Calculated properties

formula	case	functional	remark	result
Fm-3m KI(100) on R-3c AlF3(01-12)	-	r2SCAN+rVV10 with HSE06 band edges	-	valence band step from the substrate to the film 5.35 eV; conduction band step from the substrate to the film -0.69 eV
TaGe2 on ZnS(110)	-	r2SCAN with HSE06 band edges	this method failed a lab check: a barrier's change between two contacts on one III–V crystal; this method failed a lab check: a barrier's change between two nitrides or other such compounds on Si or Ge	electron Schottky barrier 1.70 eV; hole Schottky barrier 1.66 eV
largely disordered PtY on top of Al2O3, with 2 interfacial O atoms per nm²	-	r2SCAN with HSE06 band edges	a learned potential made the glass; doubtful	hole Schottky barrier 5.001 eV
cubic C (110)/hexagonal AlN (11-20)	-	r2SCAN+rVV10 with HSE06 band edges	-	valence band step from the substrate to the film 2.13 eV; conduction band step from the substrate to the film 1.79 eV
Hf3Si2 on Si(111), with segregated S	-	r2SCAN with HSE06 band edges	this method failed its lab check	electron Schottky barrier 0.34 eV; hole Schottky barrier 0.78 eV
TiSi2 on Si(001), with segregated Zn	-	r2SCAN	-	interfacial energy 1.49 J/m2
In(101) on HfSiO4(100) (zircon structure)	-	r2SCAN+rVV10	-	interfacial spacing d 2.31 Å
Mo0.5W0.5Se2 on MoSSe	-	r2SCAN+rVV10 with HSE06 band edges	-	conduction band step from the bottom layer to the top layer -0.019 eV
film of NiSi2 on Si (111), with segregated In	-	r2SCAN	-	interfacial energy 0.65 J/m2
film of Sc5Pb3 on AlGaSb2 (001)	-	r2SCAN with HSE06 band edges	this method failed its lab check	electron Schottky barrier 0.21 eV; hole Schottky barrier 0.64 eV
a-SiO2/mostly crystalline HfO2 interface with a 50/50 Ba/Sr mixed-oxide layer	-	r2SCAN with HSE06's opening	a learned potential made the glass	theoretical band gap of the slab 4.634 eV
single-layer MoSSe (S side down)/VTe2	-	r2SCAN+rVV10	-	rigid work of separation 0.291 J/m2; height of the monolayer above the substrate surface 3.502 Å; contact work function 4.833 eV; vacuum level (VL) shift due to the added sheet -0.587 eV
film of VAu2 on diamond (111)	-	r2SCAN with HSE06 band edges	this method failed its lab check	electron Schottky barrier 3.72 eV; hole Schottky barrier 1.57 eV
crystalline Ti3ScN4 on top of ZrO2, with 2 interfacial O atoms per nm²	-	r2SCAN	a learned potential made the glass	vacuum WF of the gate electrode with the dielectric removed 4.506 eV; unrelaxed work of adhesion 3.723 J/m2
film of La on InGaAs2 (110)	-	r2SCAN	-	interfacial energy -3.36 J/m2
tetragonal ZnGeAs2 (110)/cubic Si (110)	-	r2SCAN+rVV10 with HSE06 band edges	not checked against measurements	valence band step from the substrate to the film 0.23 eV; conduction band step from the substrate to the film 0.13 eV
trigonal Pr2O2Se (0001) contacted by W (111) (Pm-3n)	-	r2SCAN+rVV10 with HSE06 band edges	this method failed a lab check: a barrier's change between two metals on one substrate; 4f levels left out	electron Schottky barrier 1.06 eV; hole Schottky barrier 1.94 eV
Hf (0001) on top of Al2O3 (100) (β-gallia type)	-	r2SCAN+rVV10	-	interfacial spacing d 2.29 Å
substitutional Pt on the Ni site at the NiGe(101)/Ge(111) interface	1.79×10¹⁴ per cm²	HSE06	an idealized interface; the same calculation in r2SCAN failed its lab check	E(Ni site, 2nd NiGe atomic layer) − E(main interface site) 0.00 eV; substitutional impurity energy on the nickel site in the bulk region of NiGe, referenced to the principal interface site 0.28 eV
P63/m Nb3S4(11-20) on R-3m GaGeTe(0001)	-	r2SCAN+rVV10	-	d_min (film–substrate) 3.10 Å; interfacial dipole 0.65 eV
film of CoPt on 4H-SiC (000-1)	-	r2SCAN with HSE06 band edges	this method failed its lab check	electron Schottky barrier 1.05 eV; hole Schottky barrier 2.08 eV
P6/mmm CoSn(10-10) on I-42d AgGaSe2(110)	-	r2SCAN+rVV10	this method failed a lab check: work of separation	work of separation 1.62 J/m2
crystalline Be on top of HfSiO4, with 4.5 interfacial O atoms per nm²	-	r2SCAN	a learned potential made the glass	vacuum WF of the gate electrode with the dielectric removed 4.220 eV; unrelaxed work of adhesion 2.275 J/m2
tetragonal GeO2 (100)/trigonal Te (10-10) junction	-	r2SCAN+rVV10	-	work of separation 0.35 J/m2; d_min (film–substrate) 3.10 Å; interfacial dipole 1.07 eV
Si→Sb substitution at the NiSi2(110)/Si(110) junction interface	1.59×10¹⁴ per cm²	r2SCAN	a nearly equal site gives another shift; an idealized interface; this method failed its lab check	substitutional impurity energy on the silicon site in the bulk region of NiSi2, referenced to the principal interface site 1.29 eV
orthorhombic La4O4Se3 (010)/tetragonal Rb2CaH4 (001)	-	r2SCAN+rVV10 with HSE06 band edges	-	valence band step from the substrate to the film 0.55 eV; conduction band step from the substrate to the film -1.65 eV
rhombohedral Ga2O3 (01-12)/orthorhombic GeAsSe (001)	-	r2SCAN+rVV10 with HSE06 band edges	-	valence band step from the substrate to the film -1.16 eV; conduction band step from the substrate to the film 1.20 eV
GaN–Al0.9Hf0.1O1.33N0.15 interface	-	r2SCAN with hybrid band edges	a learned potential made the glass	hole barrier height 1.112 eV
TiN (001) on top of zircon-structured HfSiO4 (100)	-	r2SCAN+rVV10 with HSE06 band edges	-	electron Schottky barrier 1.69 eV
tetragonal LaCuOSe (101)/rhombohedral KNdTe2 (0001)	-	r2SCAN+rVV10 with HSE06 band edges	4f levels left out	valence band step from the substrate to the film -0.19 eV; conduction band step from the substrate to the film 0.85 eV
tetragonal GeO2 (101)/tetragonal Ga2Te5 (121) junction	-	r2SCAN+rVV10	-	work of separation 0.66 J/m2; d_min (film–substrate) 1.91 Å; interfacial dipole 0.59 eV
Au (111) on top of CrB-structured NbB (111)	-	r2SCAN+rVV10	-	work of separation 2.80 J/m2; work of adhesion (capped at twice the metal surface energy) 2.45 J/m2; equilibrium contact angle 0 deg; interfacial spacing d 2.18 Å